DFT results

At the GGA-PBEsol level, Mg2CdZnO4 (space group P3m1) (+2.4% biaxial strain in the (0001) plane) shows an electron effective mass of 0.23 m_0.

According to GGA-PBEsol, tetragonal Cu₂CsP (space group I4₁/amd) (at 1 GPa) has an electron effective mass of 0.39 m_0.